Simulation summary

H interstitial near the interface of SiO$_{2}$ on both c-plane faces of 4H-SiC (model no. 3) (1.2 Å into the amorphous SiO2 from interface 1, the Si face, (0001), of 4H-SiC against SiO2, bonded to 1 C at charge +1, bonded to 1 Si at charge -1, Fermi level at the VBM of 4H-SiC, against H2 molecules) was studied in HSE06 (remark: one site in one model; not checked against measurements), where its E^f (q = +1) equals -1.84 eV, its E^f (q = 0) equals -0.08 eV and its E^f (q = -1) equals 2.64 eV.

Within r2SCAN+rVV10, the reaction InMe3 → InMe2* + Me* (dissociative adsorption) on clean monoclinic HfO$_{2}$ (-111) surface (1.31 nm² cell) (remark: the saddle may be that of another motion) is found to have a zero-point vibrational energy (ZPVE) correction to the barrier from the adsorbed state of -0.03 eV and a ΔE$_{ZPE}$ of the TS, referenced to infinitely separated reactants of -0.01 eV.

Within r2SCAN+rVV10//rev-vdW-DF2, SiBrN(CH$_{3}$)$_{2}$* → SiN(CH$_{3}$)$_{2}$* + Br* on the Si-terminated Mo$_{5}$Si$_{3}$(110) surface (remark: not checked against measurements) is found to have a reaction energy relative to isolated adsorbed species, without coadsorbate interactions of -0.74 eV.

the reaction Ti(C6H6)2* → Ti(cyclo[CCHCHCHCHCH])(C6H6)* + H* on Si-terminated C54-TiSi2(111) precovered with 8.8 Si per nm² (1.82 nm² cell) was studied in harmonic transition-state theory on rev-vdW-DF2 (remark: this method missed its lab check on clean surfaces' barriers; the search may have missed a lower arrangement of the layer; may be too fast, as any rise to the separated fragments isn't counted), where its decadic logarithm of the forward rate coefficient in s⁻¹ at 200 °C equals 1.9, its decadic logarithm of the forward rate coefficient in s⁻¹ at 300 °C equals 3.8, its decadic logarithm of the forward rate coefficient in s⁻¹ at 400 °C equals 5.1 and its log10 of the reaction probability per incident gas molecule at 300 °C equals 0.0.

Within r2SCAN+rVV10, hydroxylated β-Ga$_{2}$O$_{3}$(010) (5.8 terminal + 5.8 bridging OH per nm²) with adsorbed XeF$_{2}$ (coverage 0.73 per nm², reacted: split into Xe (unbound) and 2 × F (on Ga), 2 Xe-F bonds opened) (remark: not checked against measurements; other products may be lower) is found to have an E$_{ads}$ for reactive adsorption from the gas phase (negative if exothermic) of -1.47 eV.

An O atom (bonded to 2 In and 1 Ga; 3.99 Å from the defect) (the higher in coupling of 2 such) at an O vacancy holding one H (charge -1; as H on metal; the missing O was bonded to 4 In; nearest metals In at 2.0 Å, In at 2.2 Å, In at 2.4 Å, In at 2.6 Å and Ga at 3.4 Å) in amorphous In-Ga oxide (In:Ga = 2:1) was studied in HSE06 on r2SCAN geometries (remark: such values missed their lab check; a learned potential made the glass; it may ionize in a larger cell; metals trap two of the electrons, and in HSE06 such forms are almost never as stable as charge +1; includes a lasting rearrangement of the glass), where its ¹⁷O QCC (C_Q) equals 5.86 MHz.

A $\mathrm{Ca_{Si}}$ center in NiSi in Pnma, no. 62 (rich limits set by the pure elements or spontaneous vacancies, ignoring other compounds) was studied in RPBE on r2SCAN geometries (remark: not checked against measurements), where its defect formation energy of dissolved Ca, Ni-rich chemical potentials, bulk Ca reference equals 0.72 eV and its defect formation energy of dissolved Ca, Si-rich chemical potentials, bulk Ca reference equals 1.65 eV.

An O atom (bonded to 1 In and 2 Ga at 1.84 to 2.08 Å) in In-Ga-Zn oxide (amorphous, 4:1:1 metal atomic ratio) (defect-free, quenched sample 5) was studied in r2SCAN with semicore states (remark: such values missed their lab check; a learned potential made the glass), where its ¹⁷O QCC (C_Q) equals 4.51 MHz.

A Si atom (bonded to 3 Cl and Si, and to N of the surface) of intact adsorbed Si2Cl6 on bare GaN(10-10) (coverage 1.01 per nm²) was studied in PBEsol ΔSCF on r2SCAN+rVV10 geometries (remark: not checked against measurements; partly dissociated, with a bond stretched by over 18%; at best metastable, as a reacted form is lower), where its Si 2p3/2 binding energy shift relative to Si bonded to 3 Cl and Si in gas-phase Si$_{2}$Cl$_{6}$ equals -1.43 eV.

Al on Si's site next to B on Si's site in HfSiO4 in I41/amd (charge -1, spin 1/2, about Cs symmetry, nucleus: B with 4 O at 1.45 to 1.62 Å, part of the defect, 1.62 Å from the atom with the most spin) was studied in HSE06 (remark: in a test radical the isotropic part was over 25% off the all-electron value), where its a$_{iso}$(¹¹B) equals -13.7 MHz and its ¹¹B anisotropic hyperfine constant b (A∥ = a + 2b) equals 2.88 MHz.

The $\mathrm{La_{Hf}}$–$\mathrm{Ta_{Hf}}$ pair in ordered Hf$_{0.5}$Zr$_{0.5}$O$_{2}$ in Pc, no. 7 (polar orthorhombic phase, Hf and Zr in alternate (001) planes, charge -1, spin 1/2, about C1 symmetry, nucleus: La with 8 O at 2.22 to 2.96 Å, part of the defect, 3.79 Å from the atom with the most spin) was studied in PBEsol on HSE06 geometries, where its local spin population from Voronoi analysis equals 0.010 electrons.

Within r2SCAN ΔSCF on r2SCAN+rVV10 geometries, an N atom (in C7H11HfN; bonded to 2 C and Hf; accepting an H bond from O) of the adsorbed product of the step O-Hf(C5H5)(NMe2)2* + H → O-Hf(C5H5)(NMe2)* + HNMe2 (earlier: HfCp(NMe2)3 binds at O-H and loses NMe2 as HNMe2) on (101) face of alpha-cristobalite SiO$_{2}$ carrying 4.9 hydroxyls per square nanometre as single silanols (coverage 0.61 per nm²) (remark: not checked against measurements; the product may have lower forms) is found to have a core-level shift of N 1s, referenced to N bonded to 2 C and Hf in isolated HfCp(NMe2)3, mean of 3 such atoms of 0.07 eV, an initial-state N 1s binding energy shift vs. N bonded to 2 C and Hf in gas-phase HfCp(NMe2)3, mean of 3 such atoms of 0.60 eV and a final-state (screening) part of the N 1s shift relative to N bonded to 2 C and Hf in gaseous HfCp(NMe2)3, a mean over 3 such atoms of -0.53 eV.

The $\mathrm{Cl_{C}}$–$\mathrm{F_{i}}$ pair in 4H-SiC in P6$_{3}$mc, no. 186 (4H polytype, charge -1, spin 1/2, on the hexagonal site of C, about C1 symmetry, nucleus: Si with 4 C at 1.88 to 1.90 Å and 1 Si at 2.64 Å, 2.64 Å from the atom with the most spin) was studied in r2SCAN on HSE06 geometries, where its local spin population from Voronoi analysis equals 0.054 electrons.

A Zn atom (bonded to 4 O at 1.96 to 2.19 Å) in In-Zn-O in the amorphous phase (In:Zn at. ratio 1:5) (defect-free, quenched sample 6) was studied in r2SCAN with semicore states (remark: such values missed their lab check; a learned potential made the glass), where its QCC C_Q for Zn-67 equals -16.0 MHz.

The $\mathrm{Sn_{Ge}}$–$\mathrm{V_{Si}}$ pair in zinc blende Si$_{0.5}$Ge$_{0.5}$ (an ordered alloy, charge +1, spin 1/2, about Cs symmetry, nucleus: Si with 4 Ge at 2.39 to 2.40 Å, 2.4 Å from the atom with the most spin, mean of 2 alike) was studied in PBEsol on HSE06 geometries (remark: sensitive to the k-mesh), where its local spin population from Voronoi analysis equals 0.033 electrons.

Within binary-encounter-Bethe (BEB) theory on G0W0 levels//ωB97X-D3(BJ), gaseous GeMe(OH)3 (name: trihydroxy(methyl)germane) (remark: not checked against measurements) is found to have an electron collisional ionisation rate coefficient in a Maxwellian plasma with kT_e = 2 eV of 1.3e-16 m³/s, an electron collisional ionisation rate coefficient in a Maxwellian plasma with kT_e = 3 eV of 1.5e-15 m³/s, an electron collisional ionisation rate coefficient in a Maxwellian plasma with kT_e = 5 eV of 1.2e-14 m³/s and an electron collisional ionisation rate coefficient in a Maxwellian plasma with kT_e = 10 eV of 7.1e-14 m³/s.